Calculations on the cubic ZrIr3(110)/orthorhombic Sr2In2O5(100) interface with r2SCAN+rVV10 with HSE06 band edges (remark: this method failed a lab check: a barrier's change between two metals on one substrate) yield an electron Schottky barrier of 0.263 eV and a hole Schottky barrier of 2.04 eV.
Calculations on the bcc tantalum(111)/cubic cesium hexachlorostannate (111) interface, fit 3 with r2SCAN+rVV10 with HSE06 band edges (remark: this method failed a lab check: a barrier's change between two metals on one substrate) yield an electron Schottky barrier of -0.0768 eV and a hole Schottky barrier of 4.00 eV.
With r2SCAN+rVV10 with HSE06 band edges, we obtain for monolayer HfSe2 on Ti3C2Cl2 (remark: this method failed a lab check: a barrier's change between two contacts, against spectra) an electron Schottky barrier of 0.236 eV and a hole Schottky barrier of 0.900 eV.
Calculations on the tetragonal MnIr(101)/monoclinic lanthanum disilicate (001) interface with r2SCAN+rVV10 with HSE06 band edges (remark: this method failed a lab check: a barrier's change between two metals on one substrate) yield an electron Schottky barrier of 3.05 eV and a hole Schottky barrier of 3.90 eV.
Calculations on monolayer ZrSe3 on NbS2 with r2SCAN+rVV10 with HSE06 band edges (remark: this method failed a lab check: a barrier's change between two contacts, against spectra) yield an electron Schottky barrier of 1.08 eV and a hole Schottky barrier of 0.140 eV.
With r2SCAN+rVV10 with HSE06 band edges, we obtain for the niobium(110)–yttrium fluoride (010) interface an electron Schottky barrier of 3.30 eV.
Calculations on Cmcm HfGe2(010) on F-43m SiC(110) with r2SCAN+rVV10 with HSE06 band edges (remark: this method failed a lab check: a barrier's change between two metals on one substrate) yield an electron Schottky barrier of 0.460 eV and a hole Schottky barrier of 1.76 eV.
With r2SCAN+rVV10 with HSE06 band edges, we obtain for ML molybdenum disulfide in contact with aluminum(111) (remark: this method failed a lab check: a barrier's change between two contacts, against spectra) an electron Schottky barrier of 0.359 eV and a hole Schottky barrier of 1.72 eV.
Calculations on the hexagonal Pt2Si3(10-10)/tetragonal strontium hydride bromide (001) interface with r2SCAN+rVV10 with HSE06 band edges (remark: this method failed a lab check: a barrier's change between two metals on one substrate) yield an electron Schottky barrier of 2.27 eV and a hole Schottky barrier of 2.50 eV.
Calculations on the cobalt aluminide (110)–Hf-terminated strontium hafnate (101) interface with r2SCAN+rVV10 with HSE06 band edges yield an electron Schottky barrier of 2.89 eV.
Calculations on the fcc copper(110)/pyrite-type platinum diarsenide (110) interface, fit 2 with r2SCAN+rVV10 with HSE06 band edges (remark: this method failed a lab check: a barrier's change between two metals on one substrate) yield an electron Schottky barrier of 0.293 eV.
Calculations on Fm-3m TaC(100) on I-42d MgSiAs2(110) with r2SCAN+rVV10 with HSE06 band edges (remark: this method failed a lab check: a barrier's change between two metals on one substrate) yield an electron Schottky barrier of 1.23 eV and a hole Schottky barrier of 0.529 eV.
With r2SCAN+rVV10 with HSE06 band edges, we obtain for the fcc copper(100)/half-Heusler VFeSb(100) interface (remark: this method failed a lab check: a barrier's change between two metals on one substrate) an electron Schottky barrier of 0.672 eV and a hole Schottky barrier of 0.773 eV.
With r2SCAN+rVV10 with HSE06 band edges, we obtain for the C15 YRh2(110)/monoclinic indium tantalate (110) interface (remark: this method failed a lab check: a barrier's change between two metals on one substrate) an electron Schottky barrier of 0.740 eV and a hole Schottky barrier of 4.62 eV.
With r2SCAN+rVV10 with HSE06 band edges, we obtain for the hexagonal hafnium(10-11)/double perovskite tricalcium tungstate (10-1) interface (remark: this method failed a lab check: a barrier's change between two metals on one substrate) an electron Schottky barrier of 0.162 eV and a hole Schottky barrier of 4.46 eV.
With r2SCAN with HSE06 band edges, we obtain for the beryllium telluride (110)/tantalum carbide interface (remark: this method failed a lab check: a barrier's change between two contacts on one III–V crystal; this method failed a lab check: a barrier's change between two nitrides or other such compounds on Si or Ge) an electron Schottky barrier of 1.70 eV and a hole Schottky barrier of 0.706 eV.
With r2SCAN+rVV10 with HSE06 band edges, we obtain for the tetragonal SrGa4(112)/tetragonal CdZnTe2(001) [zincblende (100)] interface (remark: this method failed a lab check: a barrier's change between two metals on one substrate) an electron Schottky barrier of 0.537 eV and a hole Schottky barrier of 0.992 eV.
With r2SCAN+rVV10 with HSE06 band edges, we obtain for Fm-3m Ni(100) on F-43m GaP(100) (remark: this method failed a lab check: a barrier's change between two metals on one substrate) an electron Schottky barrier of 1.65 eV and a hole Schottky barrier of 0.565 eV. In the lab, Ni on GaP shows a Schottky barrier for electrons of 1.27 eV (300 K, n-type; average where reported values spread).
With r2SCAN+rVV10 with HSE06 band edges, we obtain for Pm-3m VTc(111) on I41/a BaMoO4(101) (remark: this method failed a lab check: a barrier's change between two metals on one substrate) an electron Schottky barrier of 0.372 eV and a hole Schottky barrier of 5.15 eV.
With r2SCAN+rVV10 with HSE06 band edges, we obtain for Fm-3m Ir(110) on P-4m2 InGaP2(112) [zincblende (110)], fit 3 (remark: this method failed a lab check: a barrier's change between two metals on one substrate) an electron Schottky barrier of 1.04 eV and a hole Schottky barrier of 0.739 eV.
Calculations on the fcc gold(100)/cubic copper tantalum selenide (100) interface with r2SCAN+rVV10 with HSE06 band edges (remark: this method failed a lab check: a barrier's change between two metals on one substrate) yield an electron Schottky barrier of 1.17 eV and a hole Schottky barrier of 1.22 eV.
Calculations on the germanium(100)/Er5Si3 interface with r2SCAN with HSE06 band edges (remark: 4f levels left out) yield an electron Schottky barrier of 0.264 eV and a hole Schottky barrier of 0.389 eV.
With r2SCAN+rVV10 with HSE06 band edges, we obtain for the rhombohedral PdCoO2(01-12)/hexagonal gallium nitride (0001)A interface (remark: this method failed a lab check: a barrier's change between two metals on one substrate) an electron Schottky barrier of 1.18 eV and a hole Schottky barrier of 2.02 eV.
Calculations on the orthorhombic nickel monosilicide (001)/orthorhombic ScAlN2(010) [wurtzite (10-10)] interface with r2SCAN+rVV10 with HSE06 band edges (remark: this method failed a lab check: a barrier's change between two metals on one substrate) yield an electron Schottky barrier of 1.87 eV and a hole Schottky barrier of 2.34 eV.
With r2SCAN with HSE06 band edges, we obtain for the cadmium telluride (001)/erbium interface (remark: this method failed a lab check: a barrier's change between two contacts on one III–V crystal; this method failed a lab check: a barrier's change between two nitrides or other such compounds on Si or Ge; 4f levels left out) an electron Schottky barrier of -0.274 eV and a hole Schottky barrier of 1.52 eV.
Calculations on the fcc aluminum(111)/rosiaite-type lead metaantimonate (10-11) interface with r2SCAN+rVV10 with HSE06 band edges (remark: this method failed a lab check: a barrier's change between two metals on one substrate) yield an electron Schottky barrier of 0.433 eV and a hole Schottky barrier of 2.78 eV.
Calculations on the fcc platinum(110)/orthorhombic indium monosulfide (100) interface with r2SCAN+rVV10 with HSE06 band edges (remark: this method failed a lab check: a barrier's change between two metals on one substrate) yield an electron Schottky barrier of 0.360 eV and a hole Schottky barrier of 1.53 eV.
Calculations on the InGaP2(110)/lanthanum monosilicide interface with r2SCAN with HSE06 band edges (remark: this method failed a lab check: a barrier's change between two contacts on one III–V crystal; this method failed a lab check: a barrier's change between two nitrides or other such compounds on Si or Ge) yield an electron Schottky barrier of 1.27 eV and a hole Schottky barrier of 0.462 eV.
Calculations on the cubic scandium arsenide (100)/tetragonal copper(I) sulfide (101) interface with r2SCAN+rVV10 with HSE06 band edges (remark: this method failed a lab check: a barrier's change between two metals on one substrate) yield an electron Schottky barrier of 0.609 eV and a hole Schottky barrier of 0.708 eV.
With r2SCAN+rVV10 with HSE06 band edges, we obtain for Pnma Ni2Si(001) on I4/mmm Ba4Sb2O(001) (remark: this method failed a lab check: a barrier's change between two metals on one substrate) an electron Schottky barrier of 0.690 eV and a hole Schottky barrier of 0.266 eV.
With r2SCAN+rVV10 with HSE06 band edges, we obtain for ML molybdenum ditelluride in contact with gold(111) (remark: this method failed a lab check: a barrier's change between two contacts, against spectra) an electron Schottky barrier of 0.623 eV and a hole Schottky barrier of 0.753 eV.
Calculations on NiAl(110) on HfO2(001) (baddeleyite structure) with r2SCAN+rVV10 with HSE06 band edges yield an electron Schottky barrier of 1.65 eV.